{"formula": "Nb3WC4 (niobium tungsten carbide)", "sg": "R-3m, rhombohedral", "xc": "HSE06", "remark": "doubtful: it includes the strain energy of another functional's geometry", "enthalpy of formation [eV per atom]": -0.45}